Crystal & Symmetry & Case & Functional & Remark & Isotropic ⁹¹Zr HFCC [MHz] \\
\hline
hafnium zirconate & Pc & Al substitutional on Hf neighboring a W substitutional on Hf, polar orthorhombic phase, Hf and Zr in alternate (001) planes, charge 0, spin 1/2, about C1 symmetry, nucleus: Zr with 7 O at 2.01 to 2.35 Å, 3.46 Å from the atom with the most spin & DD-PBE0 on HSE06 geometries & hardly checked against measurements for such a metal; the isotropic part is numerically unsure by about 3 MHz; the isotropic part lacks core polarization & -11.2 \\